tetragonal NiFe (space group P4/nmm), (100) face, 7.3 Å film
functional: LDA
remark: doubtful: it includes the strain energy of another functional's geometry
surface energy: 3.08 J/m²

post-perovskite MnGeO3, neutral V(Ge) defect, 30-atom cell, from the pure elements
functional: r2SCAN-L
remark: not the ground state; doubtful: it includes the strain energy of another functional's geometry
defect formation energy: 1.35 eV

tetragonal Hf2FeCu (space group P4/mmm), (110) face, 4.4 Å film
functional: PBEsol
work function: 3.96 eV

Na3TlI4 (space group Cmmm), Te substituting for I (next to 5 Na and 1 Tl), 12.5% Te
functional: DD-r2SCANH
calculated widest gap near the Fermi level: 2.296 eV
calculated gap between filled and empty levels: 1.805 eV
net spin moment of the cell: 1 μB
largest spin moment on one atom: 0.449 μB

monoclinic Mg8Pt4Pd2ZnIn (space group P2/m)
functional: HSE06
remark: doubtful: this method may have relaxed the cell to another structure than the given one
energy of mixing from Mg4Pt2PdIn and Mg4Pt2PdZn in the R-3m structure: 1.859 meV/atom

CaCo4Sn6, (001) film, about 9 Å thick (on the ordered crystal's own axes), with Ge for the outermost Sn
functional: HSE12s
calculated band gap: 0.00 eV

AsSeCl (space group P21/m)
functional: r2SCAN+D3(BJ)
calculated smallest direct gap: 1.147 eV

tetragonal HfTiMoPd (space group P4mm), neutral V(Mo) defect, 32-atom cell, from the pure elements
functional: r2SCAN
defect formation energy: 2.31 eV

InAu2Sb (space group R-3m), (11-20) surface, 10.4 Å film
functional: PET-OMAD-S (machine-learned potential)
remark: doubtful: the cell's symmetry or starting geometry may have kept it from a lower structure
surface energy: 0.57 J/m²

orthorhombic MnFe2Co3 (space group Cmmm)
functional: r2SCAN
net moment: 2.41 μB per atom

triclinic Pd8SnAs2 (space group P-1)
functional: PBEsol
lowest optical phonon at the zone centre (negative if imaginary): 64.04 cm⁻¹

tetragonal SrAu2Zn2 (space group I4/mmm), (100) face, 8.4 Å film
functional: SevenNet-0 (machine-learned potential)
surface energy: 0.63 J/m²

monoclinic AuHgS (space group C2/m)
functional: r2SCAN
mean electron mass: 0.23 electron masses

tetragonal Sr4Sb2N (space group I4/mmm), (100) face, 12.6 Å film
functional: r2SCAN
density of states within about 0.2 eV of the Fermi level: 0.752 states/eV per atom

monoclinic PdAu (space group C2/m), neutral Au(Pd) defect, 36-atom cell
functional: r2SCAN+SOC
remark: doubtful: the average over energy may be far from the value at the Fermi level itself, and can even change the other way
density of states within about 0.4 eV of the Fermi level: 0.739 states/eV per atom

SrNi2Ga2 (space group P4/nmm), (100) surface, 6.3 Å film
functional: PBEsol
work function: 3.58 eV

NbMoAs3 (space group Cm)
functional: HSE06
calculated band gap: 0.00 eV

monoclinic CaMgLa4Se3S3 (space group P2/m)
functional: MS-PBEl
density of states within about 0.4 eV of the Fermi level: 0.353 states/eV per atom
energy of mixing from CaMgLa4S6 and CaMgLa4Se6 in the P2/m structure: 23.28 meV/atom

cubic MgHfCuZn (space group F-43m), (110) face, 9.0 Å film
functional: HISS
density of states within about 0.2 eV of the Fermi level: 0.385 states/eV per atom

tetragonal CsBaTeF (space group P4/nmm)
functional: vdW-DF3-opt2
volume: 33.5 Å³ per atom

rhombohedral Hf4NbC5 (space group R-3m), N(C) defect (site 3 of 3), 1 in 20
functional: r2SCAN
lattice constant a: 3.254 Å
lattice constant c: 39.87 Å
mean distance from the doped site to its 6 nearest neighbours: 2.305 Å
change in volume per atom: -0.243 %

triclinic Pd4Se2Te3S3 (space group P1)
functional: LDA
remark: doubtful: it includes the strain energy of another functional's geometry
energy of formation: -0.25 eV per atom

Ir5RhAl6 (space group Cmmm)
functional: BLYP
remark: doubtful: it includes the strain energy of another functional's geometry
energy of formation: -0.95 eV per atom

orthorhombic MgSeO3 (space group Pnma), (100) face, 11.8 Å film
functional: MACE-MPA-0 (machine-learned potential)
surface energy: 0.57 J/m²

monoclinic CdHgZn2Te4 (space group Pm)
functional: GAM
bulk modulus: 30 GPa

monoclinic LiBi4Nb3O14 (space group C2/c)
functional: WC
calculated widest gap near the Fermi level: 2.927 eV
calculated gap between filled and empty levels: 2.927 eV
experiment: band gap = 3.0 eV

rhombohedral Pd3Se2 (space group R32), (0001) face, 10.4 Å film
functional: r2SCAN
work function: 5.25 eV

Ca4Cd3CuO8 (space group I4/mmm)
functional: MACE-MPA-0 (machine-learned potential)
highest zone-centre vibration of the computed cell: 649.6 cm⁻¹

Zr3Ni4Bi2Sb2 (space group Fmm2), V substituting for Zr (site 2 of 2), 1 in 9
functional: r2SCAN+rVV10
net spin moment of the cell: 1 μB
largest spin moment on one atom: 1.440 μB

Fe6PdNi5 (space group Cmmm), (010) surface, 5.3 Å film
functional: r2SCAN
net moment: 1.87 μB per atom

rhombohedral Hf2TaNbC4 (space group R-3m), neutral V(Hf) defect, 32-atom cell, from the pure elements
functional: r2SCAN+D3(BJ)-ATM+SOC
remark: doubtful: it includes the strain energy of another functional's geometry
defect formation energy: 6.71 eV

tetragonal Y2Ni4SnGe3 (space group P-4m2), neutral Ge(i) defect, 30-atom cell, from the pure elements
functional: MACE-MPA-0 (machine-learned potential)
defect formation energy: 1.78 eV